Computed values

Task: estimate the DFT-r2SCAN result for Co$_3$Rh$_2$Ga$_8$ [Cmmm].
Answer: reflectance at 450 nm 42 %, reflectance at 550 nm 52 %, reflectance at 633 nm 57 % and reflectance at 650 nm 58 %

Q: What does DFT-r2SCAN give for LaPtIn2 [Cmcm]?
A: The modulus of rigidity (G) is 30.8 GPa, the modulus of elasticity is 82.4 GPa, the negative ratio of transverse to axial strain is 0.34, the theoretical density is 9.84 g/cm³, the bulk modulus −V(∂P/∂V) is 82.4 GPa and the universal elastic anisotropy (A$_U$) is 1.4.

Q: What does r²SCAN+rVV10 give for Ba$_3$RhBi [Pm-3m]?
A: The spectral position of the reflectivity minimum is 410 nm and the reflectivity at the dip is 38 %.

Task: estimate the DFT-r2SCAN result for LaCuAl$_3$ [I4mm].
Answer: Bader volume averaged over La sites 22.7 Å³, Bader volume averaged over Cu sites 25.6 Å³ and Bader volume averaged over Al sites 16.6 Å³

Task: estimate the DFT-r2SCAN result for ordered Ba$_{0.75}$Ca$_{0.25}$Au [P4/mmm].
Answer: C11 62.5 GPa, C12 26.7 GPa, C13 26.6 GPa, C33 71.1 GPa, C44 13.7 GPa and C66 17.3 GPa

Q: What does DFT-r2SCAN give for TiCu4ZnAl2 [I41/amd]?
A: The mean imaginary part of the interband dielectric function from 800 to 2500 nm is 43.

Q: What does DFT-r2SCAN give for BaSrCuGeSi$_2$ [Fmmm]?
A: The unscreened Drude plasma energy is 1.66 eV, the lowest bare plasma energy over all polarisations is 1.25 eV, the lowest volume plasmon energy E$_p$ is 11.98 eV, the fraction of incident sunlight absorbed by an opaque specimen is 59 %, the daylight transmission at 10 nm thickness is 30 % and the hyperbolic bandwidth is 0.00 eV.

Task: estimate the DFT-r2SCAN result for La$_2$Pd$_3$AuP$_4$ [P-4m2].
Answer: N(E$_F$) 0.28 per eV per atom